Computed values

D023 HfAl3 was studied in r2SCAN+D4, where its V/N equals 16.7 Å³/atom. α-Li2IrO3 in C2/m was studied in vdW-DF2, where its V/N equals 9.8 Å³/atom.